Calculated properties

## Ca-Pd-Pt compound Ca5Pd2Pt in I4/mcm
r²SCAN results
V_zz at the Pt nucleus: -7.53 ×10²¹ V/m²
Pt-site field-gradient asymmetry parameter: 0.00

## ZrRhPdAu in Pmmm
r²SCAN results
V_zz at the Au nucleus: 9.14 ×10²¹ V/m²
Au-site field-gradient asymmetry parameter: 0.98

## Sc3PtC (scandium platinum carbide) in Pm-3m
r²SCAN results
V_zz at the C nucleus: -0.01 ×10²¹ V/m²

## MgIrIn in P42/mmc
r²SCAN results
V_zz at the Ir nucleus: -21.7 ×10²¹ V/m²
Ir-site field-gradient asymmetry parameter: 0.00